* Cs₂ReFBr₅ (100) surface in I4mm, film thickness 7.5 Å: r2SCAN (remark: not the ground state) ionization energy 5.90 eV
* magnesium nickel gold nitride MgNi₂AuN in P4/mmm: r2SCAN lattice constant a 3.810 Å, lattice constant c 4.137 Å
* CdSiN₂ in I4̄2d, substitutional B on the Si site (B_Si), 1 of 8 replaced: r2SCAN lattice constant a 4.778 Å, lattice constant c 8.063 Å, mean distance from the doped site to its 4 nearest neighbours 1.601 Å, change in volume per atom -2.170 %
* iron hafnium fluoride Fe₂HfF₈ in I4̄2m, (110) facet, film thickness 10.4 Å: HISS calculated band gap 5.34 eV
* SrB₄O₇ in Pmn2₁, substitutional Ge on the B site (Ge_B) (site 2 of 2), 1 of 16 replaced: HSE06 substitution energy 6.07 eV
* Ba2F2BrI in P4mm, neutral Br vacancy, 24-atom cell, from the pure elements: SevenNet-l3i5 (machine-learned potential) formation energy 2.39 eV
* yttrium palladium arsenide Y₂PdAs₂ in P6₃mc, (101̄0) facet, film thickness 14.7 Å: PBEsol density of states within about 0.2 eV of the Fermi level 0.443 states/eV per atom
* HfNiGa intermetallic in P6̄2m, substitutional Li on the Ga site (Li_Ga), 1 of 9 replaced: optB88-vdW density of states within about 0.4 eV of the Fermi level 0.490 states/eV per atom
* Co₂Pt₂Ni₇ intermetallic in C2/m: PET-OMat-S (machine-learned potential) bulk modulus 204 GPa
* bismuth vanadium oxide BiVO₄ in Pnna, substitutional Mo on the vanadium site (Mo_V), 1 of 8 replaced: r2SCAN net spin moment of the cell 1 μB, largest spin moment on one atom 0.353 μB
* cesium gadolinium manganese selenide CsGdMnSe₃ in Cmcm: HISS (remark: not the ground state) calculated widest gap near the Fermi level 2.579 eV, calculated gap between filled and empty levels 2.579 eV, largest spin moment on one atom 7.057 μB
* rhodium aluminum germanide RhAl₆Ge₂ in P6̄2m, (101̄0) facet, film thickness 17.5 Å: r2SCAN+SOC density of states within about 0.2 eV of the Fermi level 0.221 states/eV per atom